Calculated properties

When the reaction Hf* + 4 F* + Hhfac(g) → Hf vacancy + HfF3(hfac)(g) + HF(g) at a top Hf atom (originally bonded to 6 F) on (-111) HfF4 (1.78 nm² surface cell) is calculated with r2SCAN+rVV10 (remark: this method missed its lab check on which materials etch), the overall reaction energy per atom removed is 2.83 eV.

We ran DD-PBE0 on r2SCAN geometries on iridium interstitial in amorphous Y2Si2O7 (q = -1, midgap Fermi level, mean over the most stable site in each supercell) (remark: not checked against measurements; a learned potential made the glass; the glass settled further in some cells) and found that its solution energy (against a free Ir atom) is -1.32 eV.

When the gas-phase TS for protolytic formation of Ti(CH3S)I3 from TiI4 and CH3SH with release of HI (singlet pathway) is calculated with ωB97X-D3(BJ), the H-I distance (forming bond) is 1.72 Å and the H-I Mayer bond order (forming bond) is 0.69.

When Al(CH3CH(CH2)CH3)F2 adspecies on the Al-terminated (100) surface of NiAl is calculated with rev-vdW-DF2 (remark: this method missed its lab check on binding energies), the harmonic free energy of adsorption at 10 Pa (200 °C) is -1.24 eV, the harmonic free energy of adsorption at 10 Pa (300 °C) is -0.96 eV and the harmonic free energy of adsorption at 10 Pa (400 °C) is -0.68 eV.

When a Ga atom (neighbours O at 1.79, 1.83, 1.84 and 1.89 Å; nearest metal Ga at 2.96 Å) in non-crystalline In-Ga oxide of metal composition In:Ga = 1:2 (quenched structure 7, no defects) is calculated with r²SCAN (remark: not checked against measurements; a learned potential made the glass), the initial-state Ga 1s binding-energy shift (relative to its element's mean in the defect-free film) is -0.35 eV.

We ran rev-vdW-DF2 on CH3F* → CH3* + F* on Ir(100) (remark: this method missed its lab check) and found that its activation barrier from the adsorbed reactant is 1.44 eV and its energy of the transition state relative to the gas-phase reactant is 1.21 eV.

We ran HSE06 on interstitial-type H defect near the boundary of non-crystalline Al2O3 on non-crystalline Si3N4 (depth of 2.3 Å in amorphous Si3N4 from interface 2, 1 N neighbor(s) in charge state +1, 1 Al and 1 Si neighbor(s) in charge state -1) (remark: one site in one model; a metastable level; the H stays a proton, with its electrons on the stack's own atoms; its depth differs with its charge; this method missed its lab check; includes rebonding) and found that its mass-weighted displacement ΔQ between the charge states (0/-1) is 11.7 amu^½ Å.

When a single Co adatom on Mg-substituted Ta(110) (Mg in 1/4 of the top layer) is calculated with RPBE (remark: not checked against measurements; functionals disagree on its spin; the added element's arrangement is assumed), the hopping diffusion barrier in the easiest direction is 1.420 eV and the barrier for exchange with a surface atom is 1.097 eV.

When an isolated 1.1 nm thick (100) slab of cubic cobalt monosilicide (CoSi) (P213) (20 atomic planes, top and bottom Co/Si-terminated and truncated 0.87 Å above the next Co/Si plane, ordered Cl adatoms on the top face at a coverage of 5.2 nm⁻², 300 K, in-plane transport along the better-conducting <100> axis) is calculated with PBEsol on rescaled r2SCAN geometries (remark: not checked against measurements; functionals differ widely on its moments), the ballistic conductance per width (Fermi level shifted by -0.2 eV) is 5.03 G₀/nm, the ballistic conductance per width (Fermi level shifted by -0.1 eV) is 3.91 G₀/nm, the ballistic conductance per width (Fermi level shifted by +0.1 eV) is 4.20 G₀/nm and the ballistic conductance per width (Fermi level shifted by +0.2 eV) is 3.42 G₀/nm.

We ran r²SCAN on a pair made of an aluminum-on-silicon substitution and a native carbon interstitial in 4H-silicon carbide (4H polytype, charge +3, Cs symmetry, local vibrational mode: the 5th highest of 7 found about its light atoms, in a phonon gap) (remark: its lab check passed, but had no case like this; further local modes may be missing) and found that its isotope shift of the harmonic wavenumber (¹³C in place of ¹²C at the defect's C) is -2.9 cm-1 and its isotope shift of the harmonic wavenumber (¹³C in place of ¹²C at a C 2.12 Å from the defect's Al) is -6.7 cm-1.

When oxygen vacancy (V_O) in a-In2O3 (site-averaged) is calculated with HISS + transition-state theory with r2SCAN prefactors (remark: a learned potential made the glass; not checked against measurements), the log10 of the lowest-barrier hop's rate per second (charge +2, the vacancy moves, at 100 °C) is 3.5.

We ran r2SCAN with semicore states on a Ga atom (bonded to 4 O at 1.79 to 1.94 Å) in a-InGaZnO (In:Ga:Zn = 2:1:2) (quenched structure 7, no defects) (remark: such values missed their lab check; a learned potential made the glass) and found that its quadrupole coupling C_Q of ⁷¹Ga is 35.3 MHz.

When B at a Σ = 11 (113)[1-10] symmetric tilt GB in body-centred cubic W (areal solute density 1/1.00 nm⁻²) is calculated with GGA-PBEsol (remark: the same calculation in r2SCAN missed its lab check), the segregation energy from an interstitial site in bulk W (negative if bound) (most stable site) is -4.43 eV.

When a pair made of a tin-on-gallium substitution and a fluorine interstitial in gallium nitride (GaN) (charge +1, spin 1/2, about C1 symmetry, nucleus: Sn with 4 N at 2.05 to 2.07 Å and 1 F at 2.23 Å, part of the defect, 4.08 Å from the atom with the most spin) is calculated with r2SCAN on HSE06 geometries (remark: the isotropic part lacks core polarization), the isotropic ¹¹⁹Sn hyperfine coupling a is 15.9 MHz and the axial ¹¹⁹Sn hyperfine coupling b (A∥ = a + 2b) is -1.20 MHz.

We ran ωB97M-V/SMD//B3LYP-D4 with no outer waters on the [Zn(H2PO4)3(H2O)3]⁻ anion in water (octahedral, singlet, ligand bound by 2 phosphoryl O and 1 phosphoryl OH, protonated at coordinated phosphoryl O and phosphoryl O ×5; ligand, in any protonation state: phosphate) and found that its lowest Wiberg bond order from Zn to the ligand's phosphoryl O is 0.12, its highest Wiberg bond order from Zn to the ligand's phosphoryl O is 0.14, its Wiberg bond order from Zn to the ligand's phosphoryl OH is 0.08, its lowest Wiberg bond order from Zn to water is 0.11 and its highest Wiberg bond order from Zn to water is 0.12.

When SiH3N(CH3)2* → N(CH3)2* + SiH3* on Si/Mo3Si(110) (Si-terminated substrate, 8.9 added Si/nm²) (surface cell area 1.35 nm²) is calculated with r2SCAN+rVV10//rev-vdW-DF2 (remark: the same calculation in rev-vdW-DF2 missed its lab check on clean surfaces' barriers), the activation barrier from the adsorbed reactant is 0.16 eV and the energy of the transition state relative to the gas-phase reactant is -0.99 eV.

We ran r2SCAN+rVV10 on a surface Hf atom (bonded to 7 O and F; 5.5 Å below the adsorbate-free surface's top heavy atom) beside intact adsorbed InMe3 on fluorinated (-111) surface of monoclinic HfO2 with 18.3 F atoms per nm² (adsorbate coverage of 0.76 per nm²) (remark: the surface is metastable, as it has a lower form; partly dissociated, with a bond stretched by over 18%; at best metastable, as a reacted form is lower; a bond of the surface opens) and found that its shortest bond length Hf-O is 2.05 Å, its longest bond length Hf-O is 2.22 Å and its bond length Hf-F is 2.51 Å.

When S diffusion along the coincidence interface of Cu(111) with Ta-terminated trigonal Ta2N(0001) (surface cell ratio 13:9, misorientation 13.9°, ε1 = -1.2% and ε2 = -1.2% in Ta2N) is calculated with RPBE (remark: the same calculation in r2SCAN missed its lab check; an idealized interface), the activation energy including any defect formation (along [-101]) is 1.39 eV, the activation energy including any defect formation (along [1-21]) is 1.39 eV, the activation energy in the easiest direction minus the bulk's is 0.11 eV and the activation energy in the easiest direction minus the bulk's, plus the segregation energy is -0.96 eV.

We ran rev-vdW-DF2//r2SCAN+rVV10 on the removal of one surface atom as CuF(g) on F-covered Cu(100) at a coverage of 23.7 F atoms/nm², starting from the clean surface (1.01 nm² surface cell) (remark: not checked against measurements; a rebuilt layer, which a real surface needn't reach; an upper bound) and found that its removal energy (at the easiest site found, with any ligands taken from the surface) is 2.77 eV.

We ran r2SCAN with semicore states on an O atom (bonded to 3 In and 1 Zn at 1.94 to 2.20 Å) in non-crystalline In-Zn oxide of metal composition In:Zn = 2:1 (quenched structure 6, no defects) (remark: such values missed their lab check; a learned potential made the glass) and found that its quadrupole coupling C_Q of ¹⁷O is 2.25 MHz.

When a Ga atom (bonded to 4 O and 1 H; to 5 O without the defect; 1.74 Å from the defect) at an O vacancy holding two H (charge 0; as two H on metals; the missing O was bonded to 3 Ga; nearest metals Ga at 1.6 Å, Ga at 2.0 Å, Ga at 2.1 Å, Ga at 3.0 Å and Ga at 3.6 Å) in Ga2O3 in the amorphous phase is calculated with HSE06 on r2SCAN geometries (remark: such values missed their lab check; a learned potential made the glass), the quadrupole coupling C_Q of ⁷¹Ga is -8.9 MHz.

When MoI* + * → Mo* + I* on Si-terminated Mo5Si3(110), with * a surface site is calculated with r2SCAN+rVV10//rev-vdW-DF2 (remark: the same calculation in rev-vdW-DF2 missed its lab check), the activation barrier from the adsorbed reactant is 1.43 eV.

When the gas-phase dissociation As(SMe)3⁺ → As(SMe)2⁺ + SMe is calculated with ωB97M-V//ωB97X-D3(BJ) (remark: not checked against measurements), the dissociation energy at 0 K is 1.13 eV.

We ran ωB97M-V/SMD//B3LYP-D4 on the first transition state in the aqueous cleavage of the Ti-O bond of TiF3-OTi(OH)3 (a cluster model of TiO2) by H3PO4 (3 further explicit waters, etchant at 1 mol/L, a path on which the metal first binds the new group; at this point: Ti-O forms) and found that its Ti-O Wiberg bond order (bond to the leaving group) is 0.97, its intrinsic atomic orbital charge on the central Ti is 1.64 e, its intrinsic atomic orbital charge on the leaving O is -0.69 e and its Ti-O Wiberg bond order (forming bond) is 0.06.